NaAgTe [P4/nmm] | r²SCAN+rVV10, Reuss's bound at 300 K | Reuss bulk modulus at 300 K from dispersion-corrected r2SCAN 30.2 GPa